First-principles data

## La2Te4O11 (C2/c), (001) facet, terminated by half a plane of O over Te
DFT-r2SCAN results
outward shift δz of outer O atoms with respect to mid-slab: -0.54 angstrom

## ZnGa2SiAs4 (I-42m), interstitial H, growth conditions most conducive to defect formation
r2SCAN with HSE06 band edges results
defect formation energy with EF halfway between the VBM and CBM: 1.84 eV

## In2Se3 (Cc), In on Se's site, site 4a at 0.12 0.42 0.35
r2SCAN+rVV10 with HSE06 band edges results
remark: further charges may be stable
(+3/+2) level relative to the valence band maximum: 0.05 eV
(+3/+2) level's depth below the conduction band minimum: 1.43 eV
(+2/+1) level relative to the valence band maximum: 0.19 eV
(+2/+1) level's depth below the conduction band minimum: 1.29 eV
(+1/−1) level relative to the valence band maximum: 1.37 eV
(+1/−1) level's depth below the conduction band minimum: 0.11 eV

## SrCa2LaAu4 (R-3m), (10-11) facet, terminated by half a plane of Sr over Au
DFT-r2SCAN results
surface energy σ: 0.80 J m⁻²

## Hf(SeO3)2 (R3)
r2SCAN+rVV10 results
electron affinity EEA of the free-standing monolayer: 1.49 eV
overall nucleus-to-nucleus thickness of the 2D sheet: 3.98 angstrom
monolayer strain on release from the crystal: -0.3 %
interlayer d-spacing of the bulk: 6.19 angstrom
nearest atom-pair distance across the interlayer gap: 3.38 angstrom

## RbCrI3 (C2/c), (001) surface, ending in I over Cr, from the bulk band edges
r2SCAN+U+rVV10 results
E_vac − E_VBM: 5.87 eV

## beta-Ga2O3 (C2/m), Ca on Ga's site next to Ti on Ga's site
DFT-r2SCAN results
binding energy Eb for Ca_Ga^{×} + Ti_Ga^{•} -> (Ca_Ga–Ti_Ga)^{•} (positive if bound): 0.41 eV
binding energy Eb for Ca_Ga′ + Ti_Ga^{•} -> (Ca_Ga–Ti_Ga)^{×} (positive if bound): 0.70 eV

## Be2SnGeP4 (I-4), Ge on Sn's site, in the growth that favours it most
r2SCAN with HSE06 band edges results
defect formation energy with EF halfway between the VBM and CBM: -0.02 eV